When a Ca₃STe₂(101̄0) slab (No. 194) (11.0 Å film) is calculated with DFT-HSE06 (remark: doubtful: the cells may differ in a second way, such as a distortion that only some of them made, so their differences needn't come from the stated change), the calculated minimum vertical band gap is 1.106 eV.
We ran BEEF-vdW on ordered Hf₀.₂₅Zr₀.₂₅Ti₀.₅S₂ (No. 10) and found that its formation enthalpy is -1.48 eV per atom.
When Zr on the W site (site 2 of 2) in W₂Mo₇Pt₃ (No. 6) (1 in 4) is calculated with DFT-PBEsol, the energy of substitution is -0.45 eV.
When a free-standing 2D crystal of SnTeS₄ (No. 31) (1 layer) is calculated with rVV10, the E_vac − E_CBM is 5.44 eV.
When a neutral Pd-on-Si antisite defect in Pd₈Si₂S (No. 2) (33-atom cell, from the pure elements) is calculated with DFT-r2SCAN, the formation enthalpy is 2.86 eV.
When ordered Ge₀.₄Si₀.₆ (No. 119) is calculated with DFT-r2SCAN, the unit cell dimension a is 3.912 Å and the c-axis lattice parameter is 27.64 Å.
When Ru on the Rh site in Ir₂RhGa₄ (No. 139) (1 in 4) is calculated with DFT-HSE06 (remark: doubtful: it includes the strain energy of another functional's geometry), the energy of substitution is 0.52 eV.
When Fe on the Al site in NiCuAl₂ (No. 225) (1 in 16) is calculated with DFT-r2SCAN, the energy of substitution is 1.00 eV.
When a HfPdCu(100) slab (No. 107) (8.4 Å film) is calculated with AM05 (remark: doubtful: it includes the strain energy of another functional's geometry), the E_surf is 2.58 J m-2.
We ran PET-OMat-S (machine-learned potential) on NiCu₂Ru₆ (No. 71) and found that its average volume per atom is 13.1 Å3/atom.
We ran rMS-RPBEl on a thin film exposing the (010) face of RuPdO₄ (about 10 Å thick ({110} on the underlying tetragonal axes), with S for the outermost O) and found that its electron work function is 5.70 eV.
When a MgLaRhGe₂(100) slab (No. 119) (10.4 Å film) is calculated with r2SCAN+SOC, the electron work function is 3.63 eV.